First-principles data

YSc2AlO6 (R3) by r2SCANh (remark: doubtful: it includes the strain energy of another functional's geometry) → energy of mixing from YSc3O6 and YAl3O6 in the R-3 structure 15.75 meV/atom